First-principles data

| Compound | Space group | Case | Functional | Computed band gap [eV] |
|---|---|---|---|---|
| tetragonal Al5W2(100) | P4/mbm | 13.7-Å-thick slab | HISS | 0.00 |
| orthorhombic BaPdS2 | Cmcm | - | HSE06 hybrid DFT | 1.49 |